Calculated properties

PBE+U gives monoclinic Cd3Fe3VO8 (C2/m) a ΔEf of -1.60 eV/atom. PBE+D4 gives monoclinic NaLi2F3 (P21/m) (remark: doubtful: it includes the strain energy of another functional's geometry) a ΔEf of -2.88 eV/atom.